DFT results

cadmium(10-10) contact to single-layer arsenene
functional: r2SCAN+rVV10
change in E_vac after adding the 2D layer: 0.064 eV

monolayer MoS2 on Zn(10-10)
functional: r2SCAN+rVV10
change in E_vac after adding the 2D layer: 0.318 eV

cadmium(10-10) contact to single-layer molybdenum disulfide
functional: r2SCAN+rVV10
change in E_vac after adding the 2D layer: 0.437 eV

cadmium(10-10) contact to single-layer antimony telluride
functional: r2SCAN+rVV10
change in E_vac after adding the 2D layer: 0.187 eV

monolayer InSe on Cd(10-10)
functional: r2SCAN+rVV10
change in E_vac after adding the 2D layer: 0.101 eV